Formula & Space group & Case & Functional & Remark & Workfunction [eV] \\
\hline
Pt6Ni5P & Immm & (001) surface, 5.7 Å film & HSE12s & doubtful: the run may have ended in a false, metastable or unconverged electronic or spin state & 4.6 \\
NiRuMo2 & I4/mmm & (100) slab, d_slab = 3.8 Å & hybrid DFT (HSE06) & doubtful & 4.3 \\
HfNbCSn & P-3m1 & (11-20) slab, d_slab = 4.9 Å & SG4 & - & 3.5 \\
GaV2C & P63/mmc & (11-20) slab, d_slab = 5.8 Å & DFT (PBEsol) & - & 3.9 \\
Al3Ag4 & C2/m & (110) slab, d_slab = 8.3 Å & DFT (PBEsol) & - & 4.3 \\
InAg3 & Pmmn & (100) slab, d_slab = 9.4 Å & hybrid DFT (HSE06) & - & 4.4 \\
Fe2BaSe4 & I4/m & (101) slab, d_slab = 4.3 Å & TASK & not the ground state; doubtful & 4.3 \\
Hf4MgN5 & I4/m & (100) slab, d_slab = 10.6 Å & r²SCAN+D3(BJ)-ATM & - & 2.5 \\
Y6CoCu5 & Immm & (001) surface, 7.2 Å film & r²SCAN+rVV10 & - & 3.3 \\
La2Mg6Ge3 & P-62m & (10-10) slab, d_slab = 7.1 Å & DFT (PBEsol) & - & 3.7 \\
CaZn3Ge2 & C2/m & (100) surface, 14.4 Å film & vdW-DF3-opt2 & - & 4.3 \\
CoU & I213 & (110) slab, d_slab = 4.4 Å & SOGGA & - & 3.5 \\
Al2Fe3Ge & P63/mmc & (10-10) slab, d_slab = 4.2 Å & hybrid DFT (HSE06) & - & 4.2 \\
Co2RhFe & I-4m2 & (100) slab, d_slab = 7.2 Å & DFT (r2SCAN) & - & 4.5 \\
CuWTi & - & slab cut parallel to the (100) plane, thickness ≈ 8 Å, indices referred to the ordered cell, Ag substituted for the outermost Cu & HSE12s & doubtful: the cells may be in different spin or electronic states, so their differences needn't come from the stated change & 3.8 \\
Ru5Rh & C2/m & (100) surface, 12.3 Å film & DFT (PBEsol) & - & 5.2 \\
Al5Cu & Pmmm & (110) slab, d_slab = 6.7 Å & hybrid DFT (HSE06) & - & 4.0 \\
NiBaGe & Cmce & (001) slab, d_slab = 11.6 Å & DFT (r2SCAN) & - & 3.9 \\
Ni3Si4 & C2/m & (001) surface, 13.5 Å film & HISS & - & 4.6 \\
AgPd2Ti2 & - & slab cut parallel to the (100) plane, thickness ≈ 15 Å, indices referred to the ordered cell, Ni substituted for the outermost Pd & DFT (r2SCAN) & doubtful & 3.8 \\
PdBaGe3 & - & slab cut parallel to the (100) plane, thickness ≈ 9 Å, Pt substituted for the outermost Pd & DFT (PBEsol) & - & 3.8 \\
NiRu4 & Immm & (001) slab, d_slab = 6.5 Å & vdW-DF-cx & - & 4.1 \\
InLaMgSr & - & slab cut parallel to the (110) plane, thickness ≈ 14 Å, Pb substituted for the outermost In & DFT (PBEsol) & - & 3.3 \\
Cu3FeZr4 & P4/mmm & (110) slab, d_slab = 6.8 Å & DFT (PBEsol) & - & 3.9 \\
NiCu2Al & R3m & (11-20) surface, 7.9 Å film & DFT (PBEsol) & - & 4.3 \\
ZrNbGa & P4/nmm & (100) surface, 3.8 Å film & DFT (r2SCAN) & - & 3.8 \\
Zn4Ba3Ge2 & C2/m & (110) slab, d_slab = 8.2 Å & DFT (PBEsol) & - & 3.2 \\
Ti2Ni & - & (101) film, about 14 Å thick ({310} on the underlying cubic axes), with Sc for the outermost Ti & DFT (PBEsol) & - & 2.8 \\
AgPdZr & I4mm & (110) slab, d_slab = 9.8 Å & hybrid DFT (HSE06) & - & 4.2 \\
Ni2As & Fm-3m & (111) surface, 6.2 Å film & r²SCAN+rVV10 & - & 4.6 \\
Mo2V & I4/mmm & (001) slab, d_slab = 18.4 Å & DFT-LDA & - & 4.4 \\
GaNi2Zr2Sb & I-42d & (110) slab, d_slab = 10.5 Å & r²SCAN+rVV10 & - & 4.0 \\